First-principles data

a CoPdTi₄(110) slab in P4/mmm, no. 123 (8.5 Å thick layer) was studied in r²SCAN+rVV10, where its magnetic moment equals 0.35 μ_B/atom. an inverse perovskite Ba₃GeO(001) slab in Pnma, no. 62 (3.7 Å thick layer) was studied in r2SCAN, where its conduction band minimum below the vacuum level equals 1.99 eV. Neutral Ru on the Ga site (11-fold site) in Ga₅HfRu in P4/mmm, no. 123 (relative to the pure elements, supercell of 28 atoms) was studied in HSE06 (remark: doubtful: it includes the strain energy of another functional's geometry), where its formation energy E_f equals 0.65 eV. Within r²SCAN+D3(BJ), Ga at the Ta position (14-fold site) in SeTa₂ in P4/nmm, no. 129 (site fraction 1/16) is found to have a unit cell dimension a of 3.342 Å, a lattice parameter c of 10.01 Å, a ⟨d⟩ from the doped site to its 14 NNs of 3.017 Å and an atomic volume change ΔΩ/Ω0 of -0.324 %. Within PET-OMAD-S (machine-learned potential), CdH₁₀K₆Zn in I4̄2m, no. 121 is found to have a Debye temperature from elastic constants of 295.4 K. Within r2SCAN, AlGa₄Ni₅ in P4/mmm, no. 123 is found to have a cell volume per atom of 11.9 Å^3/atom. BiMnP₃Ru in Pm, no. 6 was studied in vdW-DF-cx (remark: doubtful: it includes the strain energy of another functional's geometry), where its enthalpy of formation equals -0.19 eV per atom. Within LDA, MnCo2Sn in Fm-3m is found to have an electronic density of states near the Fermi level (within about 0.4 eV) of 0.544 states/eV per atom, a spin polarization P close to the Fermi level of 31.47 % and a maximum site-projected spin moment of 3.199 μ_B. Measurements on MnCo2Sn (Fm-3m) find an ordered moment of 3.6 μB (L2_1, for Mn). Within AM05, the (100) surface of ScZrS in P4/nmm (3.6 Å film) (remark: doubtful: it includes the strain energy of another functional's geometry) is found to have a surface energy of 1.53 J/m^2. Within vdW-DF3-opt2, a Ga₂PtY₂(010) slab in C2/m, no. 12 (8.5 Å thick layer) (remark: doubtful: the cells may differ in a second way, such as a distortion that only some of them made, so their differences needn't come from the stated change) is found to have an electronic density of states near the Fermi level (within about 0.2 eV) of 0.666 states/eV per atom. Within HSE06, Co₃FeN in R3̄m, no. 166 is found to have a maximum site-projected spin moment of 3.437 μ_B. CdI2-type S₂Si in P3̄m1, no. 164 was studied in r²SCAN+D3(BJ), where its calculated largest energy gap near the Fermi level equals 1.731 eV and its calculated highest occupied to lowest unoccupied eigenvalue gap equals 1.731 eV. Within PBEsol, Ir at the Co position (next to 10 Co and 2 Hf) in Co₈Hf in I4/mmm, no. 139 (site fraction 1/24) is found to have an electronic density of states near the Fermi level (within about 0.4 eV) of 1.089 states/eV per atom, a spin polarization P close to the Fermi level of -55.20 %, a total magnetization of the cell of 32.08 μ_B and a maximum site-projected spin moment of 1.534 μ_B. The (010) surface of Bi2S2Se in Immm (11.1 Å film) was studied in TM (remark: doubtful: it includes the strain energy of another functional's geometry), where its surface energy equals 0.20 J/m^2. A neutral S vacancy (site 1 of 3) in AlLa₃S₇V in P6₃, no. 173 (relative to the pure elements, supercell of 24 atoms) was studied in r²SCAN+rVV10 (remark: not the ground state; doubtful: it includes the strain energy of another functional's geometry), where its formation energy E_f equals 4.57 eV. a Cl₆HfRb₂(0001) slab in R3̄, no. 148 (11.6 Å thick layer) was studied in MS-PBEl, where its calculated Eg (direct) equals 4.590 eV. Neutral Si on the Ge site in GeSi₃TaW in P4mm, no. 99 (relative to the pure elements, supercell of 24 atoms) was studied in r2SCAN, where its formation energy E_f equals -0.58 eV. Within r²SCAN+rVV10, Pb at the Cu position in AgCu₂PS₄ in Pmn2₁, no. 31 (site fraction 1/8) is found to have a total magnetization of the cell of 1 μ_B and a maximum site-projected spin moment of 0.224 μ_B. Te at the Al position (site 1 of 2) in Al₄O₇Sr in C2/c, no. 15 (site fraction 1/8) was studied in PBEsol, where its ΔE_sub equals 7.75 eV. a N₄NbTiZr₂(112̄0) slab in P6̄m2, no. 187 (4.6 Å thick layer) was studied in PBEsol, where its surface energy equals 2.72 J/m^2. Within SG4, Ba₃In₄Sr₂ in P3̄m1, no. 164 is found to have an electronic density of states near the Fermi level (within about 0.4 eV) of 0.769 states/eV per atom. Within LDA, a C₂Ga₂Mo₃Ti(112̄0) slab in P3m1, no. 156 (6.1 Å thick layer) is found to have an electron work function of 4.13 eV. Within HSE06, a sheet of NiO2 is found to have an ionization energy of 9.84 eV. Bi at the Pt position in A15 Mo₃Pt (site fraction 1/8) was studied in HSE06 (remark: doubtful), where its ΔE_sub equals 1.80 eV. Within r²SCAN+D3(BJ)-ATM, a neutral Ca interstitial in Ca4RhAg3 in R-3m (32-atom cell, from the pure elements) (remark: doubtful) is found to have a formation energy E_f of 2.49 eV. A film with its surfaces parallel to the (110) planes of AlTaTiW (approximately 12 Å thick, with Ga on the outermost Al sites) was studied in r2SCAN, where its electronic density of states near the Fermi level (within about 0.2 eV) equals 0.677 states/eV per atom. an Ag₃BaSb₂(110) slab in C2/m, no. 12 (13.2 Å thick layer) was studied in SCAN+rVV10 (remark: doubtful: it includes the strain energy of another functional's geometry), where its surface energy equals 0.74 J/m^2. Within HSE06, a neutral La vacancy in La6In2NO in Fm-3m (40-atom cell) is found to have an electronic density of states near the Fermi level (within about 0.4 eV) of 0.456 states/eV per atom. Li at the Ag position in AgAu₄ in I4/mmm, no. 139 (site fraction 1/5) was studied in MACE-MPA-0 (machine-learned potential), where its ΔE_sub equals -1.00 eV. a CoGaMnPt(110) slab in F4̄3m, no. 216 (4.2 Å thick layer) was studied in HSEsol, where its magnetic moment equals 1.53 μ_B/atom. O₂Ta in P2₁/c, no. 14 was studied in r2SCAN, where its closest atom–atom distance equals 1.949 Å. Within HSE06, a neutral Ca vacancy (site 5 of 5) in Ca₅MnP₄ in Cm, no. 8 (periodic cell with 30 atoms) (remark: not the ground state) is found to have a calculated largest energy gap near the Fermi level of 0.984 eV, a calculated highest occupied to lowest unoccupied eigenvalue gap of 0.000 eV, a total magnetization of the cell of 13 μ_B and a maximum site-projected spin moment of 4.355 μ_B.